Calculations on B3Al5As3P5 [R3m] with DFT (PBEsol) yield a hole effective mass (harmonic mean over directions) of 0.364 m0.